Simulation summary

Formula & Symmetry & Functional & Remark & Magnetic moment per atom [μ_B/atom] \\
\hline
BaFeCoAs$_2$ & I$\bar{4}$m2, no. 119 & DFT-r2SCAN & - & 0.00 \\
ThFe$_4$As$_{12}$ & Im$\bar{3}$, no. 204 & DFT-r2SCAN & - & 0.00 \\
Rb2FeO4 & P-3m1 & r2SCAN+U & - & 0.00 \\
NdInSb$_2$ & Cmcm, no. 63 & r2SCAN+rVV10 & 4f moments left out & 0.00 \\
TmMgSn & I4/mmm, no. 139 & DFT-r2SCAN & 4f moments left out & 0.00 \\
Fe$_{11}$Co$_3$Ir$_2$ & Pm$\bar{3}$m, no. 221 & DFT-r2SCAN & - & 2.37 \\
Li2MnSe2 & Pmma & r2SCAN+rVV10 & - & 0.00 \\
YPt2Be2 & Fddd & DFT-r2SCAN & - & 0.00 \\
Y$_2$Ni$_2$C & P6$_3$/mmc, no. 194 & DFT-r2SCAN & - & 0.00 \\
MgAg$_3$Al$_2$ & Immm, no. 71 & DFT-r2SCAN & - & 0.00 \\
BaIr$_2$B$_2$ & I4/mmm, no. 139 & DFT-r2SCAN & - & 0.00 \\
Na2CoF6 & P-31m & r2SCAN+U & - & 0.00 \\